DFT results

Task: estimate the r2SCAN result for TlSrMg₃V₃O₁₂ in Imma, no. 74.
Answer: mass per unit volume 4.54 g/cc and cohesive energy Ec 5.59 eV atom⁻¹

Task: estimate the r2SCAN, without spin-orbit coupling, over all directions result for LiGaO2 in Cm.
Answer: electron band mass 0.59 m₀

Task: estimate the r2SCAN result for AlHfTaO₆ in P2₁/c, no. 14.
Answer: volume per atom 10.7 Å³/atom

Q: What does r2SCAN give for La₃MnO₇ in Cmcm, no. 63?
A: The mass per unit volume is 6.35 g/cc, the decomposition energy (negative if stable) is 86 meV per atom, the cohesive energy Ec is 6.24 eV atom⁻¹ and the total DOS at the Fermi energy is 0.36 per eV per atom.

Task: estimate the r2SCAN result for MgMn₄Be₁₀As₁₀ in C2/m, no. 12.
Answer: maximum magnetic moment on an individual atom 4.36 μB, saturation magnetization 0.00 T and energy advantage of parallel spin alignment over the best alternative arrangement -38 meV per magnetic atom

Q: What does LDA give for LiSrAl3 in I-4m2?
A: The shear modulus is 34 GPa and the tensile modulus is 84 GPa.

Task: estimate the r2SCAN+rVV10 result for the (0001) surface of CrMoSe2S2 in P-6m2.
Answer: surface energy 0.19 J/m2

Task: estimate the r2SCAN result for Os5PtB4 in P-6m2.
Answer: shear modulus 183 GPa and tensile modulus 468 GPa